Computed values

[DFT (r2SCAN)] amorphous 2:1:3 indium-gallium-zinc oxide, Zn atom (bonded to 4 O; 3.92 Å from the defect) at an O vacancy holding one H (charge -1; as H on metal; the missing O was bonded to 2 In, 1 Ga and 1 Zn; nearest metals In at 2.0 Å, In at 2.2 Å, Zn at 2.5 Å, Ga at 3.0 Å and Zn at 3.1 Å) (remark: not checked against measurements; a learned potential made the glass; metals trap two of the electrons, and in HSE06 such forms are almost never as stable as charge +1; without the cell's charged background, about 0.2 eV higher per unit of positive charge; with the core hole its sign may differ): initial-state Zn 1s binding-energy shift (relative to its element's mean in the defect-free film) = -0.49 eV, initial-state Zn 1s binding-energy shift (relative to the same atom without the defect) = -0.10 eV
[HSE06 on r2SCAN+rVV10 geometries] perovskite BaTiO3/BaSnO3 (001) superlattice, 1 then 1 cation planes, unstressed, s.g. Amm2 (remark: not checked against measurements): calculated band gap = 3.9 eV
[optB88-vdW//rev-vdW-DF2] the reaction Ti(CH3)2Cp2* → Ti(CH3)2(Cp)* + (Cp)* on Si-terminated C54-TiSi2(111) precovered with 3.9 N(CH3)2 per nm², 1.82 nm² cell (remark: the same calculation in rev-vdW-DF2 missed its lab check on clean surfaces' barriers; the search may have missed a lower arrangement of the layer; a lower path may have been missed; only an estimate, as no saddle converged): activation barrier from the adsorbed reactant = 2.99 eV, energy of the transition state relative to the gas-phase reactant = 2.23 eV
[r2SCAN+rVV10] β-Si3N4(10-10) with 4.5 NH2 and 4.5 NH per nm², after adsorbing 4.5 HCl per nm², 1.32 nm² cell: number of broken back bonds in the cell = 0
[DFT (r2SCAN)] amorphous 1:4:1 indium-gallium-zinc oxide, Ga atom (bonded to 5 O at 1.89 to 2.02 Å), melt-quench model no. 3, without defects (remark: such values missed their lab check; a learned potential made the glass): quadrupole coupling C_Q of ⁷¹Ga = -12.3 MHz, field-gradient asymmetry η = 0.41
[RPBE] lone Y ad-atom on Ir(111) (remark: the same calculation in r2SCAN+rVV10 missed its lab check on metal adatoms): adsorption energy from the free atom (negative if bound) = -5.966 eV
[HISS + one-dimensional multiphonon theory with HSE06 coupling] wurtzite zinc(II) oxide, pair made of Zn-site Sn and interstitial H (Sn_Zn–H_i), total magnetic moment 1 μB for q = +2 and 0 μB for q = +1 (remark: one charge is never the lowest (negative U); the pair isn't bound at some charges; from an extrapolated curve; such values missed their lab check badly, and real capture can be far faster): direct multiphonon capture cross-section at 300 K (electron capture at charge +2) = 1.7e-15 cm²
[hybrid DFT (HSE06)] C on O's site with added F near the interface of amorphous HfO2 on amorphous In2O3, 2.3 Å into the amorphous In2O3 from interface 1 (remark: one site in one model; its depth differs with its charge): net spin moment (charge state +3) = 0.00 μB
[r2SCAN molecular dynamics] bare Si(111), with adatoms and rest atoms (2×2), one impact of a neutral 50 eV Ar atom, incident at 0° to the surface normal, trajectory 1.28 Å and 1.35 Å from two Si atoms at 1.3 Å and 1.8 Å below the top respectively, 0 K slab, depth zero at the host's highest atom and increasing inward (remark: one trajectory, not a mean): kinetic energy of the projectile (at 0.8 fs) = 50.03 eV, kinetic energy of the projectile (at 5 fs) = 49.91 eV, kinetic energy of the projectile (at 9.2 fs) = 49.20 eV, kinetic energy of the projectile (at 13.5 fs) = 46.63 eV, kinetic energy of the projectile (at 17.9 fs) = 38.93 eV, kinetic energy of the projectile (at 20.9 fs) = 32.05 eV
[TASK] (V_N + F) near the interface of polar-oriented Al0.25Ga0.75N with overlying Si3N4, 3.9 Å deep in Al0.25Ga0.75N, measured from interface 1, its cation face (0001) adjoining Si3N4 (remark: one site in one model; shallow levels aren't counted): stable charge with the Fermi level at the VBM of Al0.25Ga0.75N = 2 e, stable charge with the Fermi level at the CBM of Al0.25Ga0.75N = 0.00 e
[r2SCAN ΔSCF on HSE06 geometries] monoclinic HfO2(001) on amorphous SiO2, Hf atom (bonded to 5 O at 1.97 to 2.20 Å; 2.0 Å from the defect's centre; 1.8 Å into the monoclinic HfO2 from the interface) at an O vacancy (charge -2; 3.5 Å into the monoclinic HfO2 from the interface) in a stack (remark: atoms' shifts narrowly missed their lab check; one small model of the interface; the frozen core made Hf's shifts 21% too large in test molecules): core-level Hf 4f binding-energy shift (relative to the mean line inside the monoclinic HfO2 without the defect) = -2.51 eV
[PBEsol on HSE06 geometries] monoclinic hafnium dioxide [No. 14], pair made of Hf-site Sn and interstitial N (Sn_Hf–N_i), charge 0, spin 1/2, about C1 symmetry, nucleus: Hf with 7 O at 2.10 to 2.26 Å and 1 N at 2.25 Å, 2.25 Å from the atom with the most spin (remark: the isotropic part lacks core polarization): isotropic ¹⁷⁷Hf hyperfine coupling a = -9.18 MHz, axial ¹⁷⁷Hf hyperfine coupling b (A∥ = a + 2b) = 1.96 MHz
[HISS + one-dimensional multiphonon theory with HSE06 coupling] ordered Hf0.5Zr0.5O2 [No. 7], O-site S (SO), O site, CN = 2 Hf + 2 Zr, ⟨d⟩ = 2.19 Å, M = 0 μB (q = +6) and 1 μB (q = +5) (remark: it has rearranged away from the named sites; one charge is never the lowest (negative U); an unsure charge correction; the carrier moves to other atoms on the way, and a lower barrier may exist; a lower structure may be missing; other routes probably dominate; such values missed their lab check badly, and real capture can be far faster): direct multiphonon capture cross-section at 300 K (electron capture at charge +6) = 1.8e-17 cm²
[HSE06 on r2SCAN geometries] amorphous 4:1:1 indium-gallium-zinc oxide, In atom (bonded to 7 O; 2.95 Å from the defect) at interstitial H (charge -1; as H on metal; nearest metals Zn at 1.6 Å, In at 1.9 Å, Ga at 2.8 Å, In at 2.9 Å and Ga at 3.0 Å) (remark: such values missed their lab check, which had only other elements; a learned potential made the glass; usually not the lowest form at this charge; includes a lasting rearrangement of the glass): quadrupole coupling C_Q of ¹¹⁵In = 249 MHz
[TASK] near-interfacial O_i defect in the SiO2-on-4H-SiC(1-100) structure, 5.5 Å into 4H-SiC from interface 2, bonded to 1 C + 1 Si at charge 0 and to 4 Si at charge -2 (remark: one site in one model; one charge is only metastable; the same calculation in HSE06 missed its lab check): transition level above valence band of 4H-SiC (0/-1) = 3.27 eV
[hybrid DFT (HSE06)] ordered In0.25Al0.75P [No. 215], Al-site Ce (CeAl), ordered compound, μi set to the pure elements (remark: a hybrid suits this metal reservoir poorly; not checked against measurements): formation energy with Fermi level in mid gap = -0.50 eV, most stable charge with Fermi level in mid gap = 0.00 e, formation energy with Fermi level at valence band top (charge 0) = -0.50 eV
[DFT (r2SCAN)] amorphous 1:1:2 indium-gallium-zinc oxide, O atom (bonded to 1 In, 1 Ga and 1 Zn; to 1 In, 1 Ga and 2 Zn without the defect; 2.11 Å from the defect) at an O vacancy (charge +2; the missing O was bonded to 1 In and 2 Zn; nearest metals Zn at 2.0 Å, Zn at 2.4 Å, In at 2.7 Å, Ga at 3.1 Å and Ga at 3.5 Å) (remark: not checked against measurements; a learned potential made the glass; without the cell's charged background, about 0.2 eV higher per unit of positive charge; with the core hole its sign may differ): initial-state O 1s binding-energy shift (relative to its element's mean in the defect-free film) = -0.14 eV, initial-state O 1s binding-energy shift (relative to the same atom without the defect) = 0.33 eV
[RPBE ΔSCF on r2SCAN+rVV10 geometries] bare Rh(111), C atom (bonded to H and 2 C, and to Rh of the surface; one of 3 alike) of intact adsorbed Ru(EtCp)2, coverage 1.01 per nm² (remark: its lab check passed, but had no case like this; partly dissociated, with a bond stretched by over 18%): core-level C 1s binding energy (from the Fermi level, calibrated to one measured line) = 284.16 eV
[binary-encounter-Bethe (BEB) theory on G0W0 levels//ωB97X-D3(BJ)] gaseous ZnEtCl, name: chloro(ethyl)zinc (remark: not checked against measurements): total electron-impact ionization cross section at 100 eV = 12.1 Å², total electron-impact ionization cross section at 200 eV = 9.90 Å², total electron-impact ionization cross section at 500 eV = 6.13 Å², total electron-impact ionization cross section at 1000 eV = 3.84 Å²
[RPBE] Mo diffusion along the Rh(111)/Si-terminated 3C-SiC(111) coincidence interface, 4:3 lattice match, 30° rotation, strains of 0.7% and 0.7% in SiC (remark: the same calculation in r2SCAN missed its lab check; an idealized interface): energy of the substitutional Mo above the most stable state of Mo there = 0.00 eV, energy of the pair of substitutional Mo and a vacancy on Rh sites above the most stable state of Mo there = 1.24 eV
[LAK on r2SCAN geometries] amorphous 1:1:4 indium-gallium-zinc oxide, In atom (bonded to 4 O; 3.25 Å from the defect) at an O vacancy holding one H (charge -1; as H on metal; the missing O was bonded to 1 In, 1 Ga and 2 Zn; nearest metals Ga at 1.9 Å, Zn at 2.1 Å, In at 2.4 Å, Zn at 2.6 Å and In at 3.3 Å) (remark: such values missed their lab check, which had only other elements; a learned potential made the glass; it may ionize in a larger cell; metals trap two of the electrons, and in HSE06 such forms are almost never as stable as charge +1; the sign means little, as η is near 1): quadrupole coupling C_Q of ¹¹⁵In = 114 MHz
[RPBE//r2SCAN+rVV10] clean GaAs(001)-β2(2×4), reaction AsH2C(CH3)3(g) → AsHC(CH3)3* + H* (dissociative adsorption) at the two atoms of one dimer (bare As and bare As), the dimer is a top one, 2.55 nm² cell (remark: r2SCAN+rVV10 missed its lab check on barriers; a higher saddle may lie on the way): transition-state energy (relative to the separated reactants) = 2.03 eV, reverse barrier = 0.45 eV
[hybrid DFT (HSE06)] diamond (carbon), substitutional Ni (NiC), charge state +2 (remark: from a small supercell, whose images affect the defect strongly): on-site force constant of Ni (in any direction) = 32.4 eV/Å²
[r2SCAN+rVV10] short-circuited TiN(111)/Hf0.5Zr0.5O2(001)/TiN(111) capacitor with a polar Pca2_1 film and Ti-terminated electrodes, 8 cation planes thick, ordered alloy, rock-salt TiN strained to fit the film, abrupt single-domain model, polarization counted from cubic fluorite, polarized from bottom to top, with one added O atom between cation planes 3 and 4 from the bottom, one per 79 Å², neutral cell, planes counted from the interface that the polarization points away from (remark: not checked against measurements; the film became distorted at an interface): density of states at the Fermi level in cation plane 1 = 0.19 per eV per cation, density of states at the Fermi level in cation plane 2 = 0.0078 per eV per cation, density of states at the Fermi level in cation plane 3 = 0.00078 per eV per cation, density of states at the Fermi level in cation plane 4 = 8.5e-05 per eV per cation, density of states at the Fermi level in cation plane 5 = 0.00026 per eV per cation, density of states at the Fermi level in cation plane 6 = 0.0054 per eV per cation
[ωB97M-V//ωB97X-D3(BJ)] gas-phase dissociation Pt(OH)(dmap)⁺ → Pt(dmap) + OH⁺, dmap: 1-dimethylamino-2-propoxo (remark: not checked against measurements): dissociation energy at 0 K = 9.69 eV
[r2SCAN+rVV10 on r2SCAN geometries] initially bare Al(110), then modified (added Br: 4.4 per nm²), recoil ejection of AlBr from the surface, kick along the outward normal to the group AlBr as a whole, which has 7 Al-Al bonds to the surface and whose Al lies 2.31 Å below the highest atom, 0.90 nm² cell at 0 K (remark: the same calculation in r2SCAN missed its lab check on differences between elements' cohesive energies): frozen-atom removal energy (to take neutral AlBr far away with every atom frozen) = 2.81 eV
[rev-vdW-DF2] Al adatom/4H-SiC(0001):H (one H on each outermost Si) (remark: the same calculation in r2SCAN+rVV10 missed its lab check on barriers): hopping diffusion barrier in the easiest direction = 0.032 eV
[LDA on PBEsol geometries] trititanium aluminide [No. 194], vacancies created by randomly removing Al atoms, concentration 25% on the aluminum sublattice, 6.2 per 100 sites overall (remark: the lattice partly rebuilt itself on relaxing; a cell changed shape, which a film might not allow; not fully relaxed): density of states at the Fermi level = 1.2 states/(eV atom)
[hybrid DFT (HSE06)] monoclinic gallia, pair made of Ga-site Fe and Ga-site Li (FeGa–LiGa), lowest-energy structure taken separately for each charge (remark: not checked against measurements): relaxation volume (charge -2, Fermi level at the valence band top) = 5.5 Å³, relaxation volume (charge -2, Fermi level at the conduction band bottom) = -9.3 Å³
[r2SCAN+rVV10//rev-vdW-DF2] SiCl4 adsorbed on Si-terminated tetragonal MoSi2(112) precovered with 3.6 (Cp) per nm², lateral cell area: 1.65 nm² (remark: the same calculation in rev-vdW-DF2 missed its lab check on clean surfaces; the search may have missed a lower arrangement of the layer; the clean surface's cell may differ in width): change in adsorption energy from the clean surface (positive if weaker) = 0.03 eV
[r2SCAN ΔSCF] amorphous 1:3:2 indium-gallium-zinc oxide, Ga atom (neighbours O at 1.78, 1.83, 1.84 and 1.96 Å; nearest metal Ga at 2.79 Å; 3.25 Å from the defect) at an O vacancy (charge +2; the missing O was bonded to 3 Ga; nearest metals Ga at 1.9 Å, Ga at 2.1 Å, Ga at 2.4 Å, Ga at 3.3 Å and Ga at 3.3 Å) (remark: not checked against measurements; a learned potential made the glass; includes a lasting rearrangement of the glass; without the cell's charged background, about 0.2 eV higher per unit of positive charge): core-level Ga 2p binding-energy shift (relative to its element's mean in the defect-free film) = 0.60 eV
[transition-state theory on PBEsol] a single S adatom on Ru(10-10) (remark: the same calculation in r2SCAN+rVV10 missed its lab check on barriers): rate per path of hopping in the second easiest direction (25 °C) = 0.34 s⁻¹, rate per path of hopping in the second easiest direction (100 °C) = 150 s⁻¹, rate per path of hopping in the second easiest direction (250 °C) = 150000 s⁻¹, rate per path of hopping in the second easiest direction (400 °C) = 6.7e+06 s⁻¹